{"formula": "hydroxylated wurtzite ZnO(0001) (5.6 bridging OH/nm²)", "case": "surface Zn atom (bonded to 4 O; 1.4 Å below the adsorbate-free surface's top heavy atom) beside intact adsorbed ZnEt2, surface coverage 0.92 nm⁻²", "xc": "r²SCAN+rVV10", "remark": "the slab has an unscreened polarization field; at best metastable, as a reacted form is lower; a bond of the surface opens", "shortest Zn–O bond [Å]": 1.94, "longest Zn–O bond length [Å]": 2.10}